Calculated properties

breaking of the Si-O bond in a cluster model of SiO2, Si(OH)3-OSi(OH)3, on reaction with HF2⁻ in the aqueous phase, 3 further explicit waters, etchant at 1 mol/L, associative path by r²SCAN-D4/SMD//B3LYP-D4 (remark: this method missed its lab check) -> ΔG of the product complex vs. separated reactants (25 °C) -18.3 kJ/mol
aqueous cleavage of the Hf-O bond of Hf(OH)3-OTi(OH)3 (a cluster model of doped or mixed HfO2) by HF, 3 further explicit waters, etchant at 1 mol/L, a path on which the metal first binds the new group by ωB97M-V/C-PCM//B3LYP-D4 (remark: this method missed its lab check; includes the metal's uptake of water; the metal may hold too few waters; forms with a further bridge, which can be much lower, were left out) -> ΔG of the product complex vs. separated reactants (25 °C) -87.7 kJ/mol
oxidation of the Ge–Si bond in the SiGe cluster model Ge(OH)2F-SiH3 by H2O2 in aqueous solution, 3 further explicit waters, etchant at 1 mol/L, multistep oxidation by ωB97M-V/SMD//B3LYP-D4 (remark: this method missed its lab check) -> ΔG of the product complex vs. separated reactants (25 °C) -416.8 kJ/mol
aqueous Si(OSiH3)3-OH + HF reaction (Si–O cleavage, SiO2 cluster model), 3 further explicit waters, etchant at 1 mol/L, associative path by ωB97M-V/SMD//B3LYP-D4 (remark: this method missed its lab check) -> ΔG of the product complex vs. separated reactants (25 °C) 12.0 kJ/mol
the aqueous cleavage of the Si-N bond of Si(OSiH3)3-NHSiH3 (a cluster model of silicon oxynitride) by HF, 3 further explicit waters, etchant at 1 mol/L, associative path by LC-ωPBE-D3(BJ)/SMD//B3LYP-D4 (remark: this method missed its lab check) -> ΔG of the product complex vs. separated reactants (25 °C) -6.8 kJ/mol
SiF3–OSiH3 + H2O (aqueous Si–O cleavage assisted by H2SO4, SiO2 cluster model), 3 further explicit waters, etchant at 1 mol/L, its parts already together, associative path by r²SCAN-D4/SMD//B3LYP-D4 (remark: this method missed its lab check) -> ΔG of the product complex vs. separated reactants (25 °C) 31.6 kJ/mol
the aqueous cleavage of the Si-Si bond of SiH2(OH)-SiH2SiH3 (a cluster model of silicon) by F⁻, 3 further explicit waters, etchant at 1 mol/L, associative path by ωB97M-V/SMD//B3LYP-D4 (remark: this method missed its lab check) -> ΔG of the product complex vs. separated reactants (25 °C) -63.8 kJ/mol
Si(NH2)2F-NHSiH3 + H2O reaction in aqueous solution (Si–N cleavage, silicon nitride cluster model), 1 further explicit water, in pure water, associative path by LC-ωPBE-D3(BJ)/SMD//B3LYP-D4 (remark: this method missed its lab check) -> ΔG of the product complex vs. separated reactants (25 °C) -52.8 kJ/mol
rupture of the Si–N linkage of Si(NH2)2F-NHSiH3, a molecular model of silicon nitride, by F⁻ together with NH4⁺ in aqueous medium, 3 further explicit waters, etchant at 1 mol/L, its parts already together, associative path by ωB97M-V/SMD//B3LYP-D4 (remark: this method missed its lab check) -> ΔG of the product complex vs. separated reactants (25 °C) -67.3 kJ/mol
Si-Si bond-breaking attack of HF2⁻(aq) on the SiH2(OH)-SiH3 cluster model of silicon, 3 further explicit waters, etchant at 1 mol/L, associative path by LC-ωPBE-D3(BJ)/SMD//B3LYP-D4 (remark: this method missed its lab check) -> ΔG of the product complex vs. separated reactants (25 °C) -91.9 kJ/mol
the aqueous cleavage of the Si-N bond of Si(OPO(OH)2)(OH)2-NHSiH3 (a cluster model of nitride in phosphoric acid) by HF2⁻, 3 further explicit waters, etchant at 1 mol/L, associative path by ωB97M-V/C-PCM//B3LYP-D4 (remark: this method missed its lab check) -> ΔG of the product complex vs. separated reactants (25 °C) -68.2 kJ/mol
the aqueous cleavage of the Si-Si bond of SiH3-SiH3 (a cluster model of silicon) by F⁻, 3 further explicit waters, etchant at 1 mol/L, associative path by LC-ωPBE-D3(BJ)/SMD//B3LYP-D4 (remark: this method missed its lab check) -> ΔG of the product complex vs. separated reactants (25 °C) -26.0 kJ/mol
the aqueous cleavage of the Si-N bond of Si(NH2)3-NHSiH3 (a cluster model of silicon nitride) by HF2⁻ with NH4⁺, 3 further explicit waters, etchant at 1 mol/L, its parts already together, associative path by LC-ωPBE-D3(BJ)/SMD//B3LYP-D4 (remark: this method missed its lab check) -> ΔG of the product complex vs. separated reactants (25 °C) -54.8 kJ/mol
OH⁻-induced rupture of the Ge–Ge bond in the model SiGe cluster Ge(GeH3)(SiH3)(OH)-GeH3 in water, 3 further explicit waters, etchant at 1 mol/L, associative path by ωB97M-V/C-PCM//B3LYP-D4 (remark: this method missed its lab check) -> ΔG of the product complex vs. separated reactants (25 °C) 19.0 kJ/mol
hydrolysis of the Ge–O bond of Ge(OH)2F-OSiH3 (a cluster model of SiGe oxide) in aqueous solution, 3 further explicit waters, in pure water, associative path by r²SCAN-D4/SMD//B3LYP-D4 (remark: this method missed its lab check) -> ΔG of the product complex vs. separated reactants (25 °C) 8.2 kJ/mol
breaking of the Sc-O bond in a cluster model of Sc2O3, Sc(OH)F(H2O)-OSc(OH)2(H2O), on reaction with HF2⁻ in the aqueous phase, 3 further explicit waters, etchant at 1 mol/L, a path on which the metal first binds the new group by ωB97M-V/SMD//B3LYP-D4 (remark: this method missed its lab check; includes the metal's uptake of water; the metal may hold too few waters; forms with a further bridge, which can be much lower, were left out) -> ΔG of the product complex vs. separated reactants (25 °C) -108.8 kJ/mol